Computed values

W segregant at the Ta-terminated Mo(110)/WC-type TaN(0001) coincidence interface, solute coverage 1 atom per 1.05 nm², 15:14 coincidence cell, 0.4° rotation, TaN strained 1.4% and -0.7% | r2SCAN meta-GGA (remark: not checked against measurements; an idealized interface, with no sites tried inside the TaN) | energy change on moving the solute from a substitutional site in bulk Mo to the most stable segregation site: -0.01 eV